At the DFT-r2SCAN level, the (100) facet of FeCo5Ni2 (I4/mmm, no. 139) (5.2 Å thick film) shows a magnetization M of 1.8 μ_B/atom.
According to rVV10, TaSn2S4Se2 (Cm) has a mean interlayer d-spacing of 5.923 Å.